GaAlN₂ (P3m1), uniaxial strain ∥ [0001]: -1% by GGA-PBEsol -> CBM effective mass 0.24 m0
Cu₄NBr (P4̄3m) by GGA-PBEsol -> CBM effective mass 0.45 m0
TiSn3O6 (P4/mmm) by LDA (remark: doubtful) -> CBM effective mass 0.65 m0
rutile-type NiF₂, (001) plane strained biaxially by +1.6% by GGA-PBEsol -> CBM effective mass 2.14 m0
InGa₃Te₂Se₂ (P3m1) by r²SCAN+D4 (remark: doubtful) -> CBM effective mass 0.12 m0
In₃GaP₄ (Pmm2), biaxially strained by +3% in the (001) plane, cell otherwise fixed by PBE+D3(BJ) -> CBM effective mass 0.04 m0
CaCl2-type CaBr₂, +1% uniaxial deformation along [010], cell otherwise fixed by GGA-PBEsol -> CBM effective mass 0.78 m0
Ca₂ZnN₂ (I4/mmm), (001) plane strained biaxially by +2.4% by GLLB-SC -> CBM effective mass 0.45 m0